DFT results

[DD-r²SCANH with spin-orbit coupling] LiGaTi2O6 (Cm): calculated E_gap = 4.72 eV
[r²SCANh] Ta2V4O9 (C2/c): calculated E_gap = 1.60 eV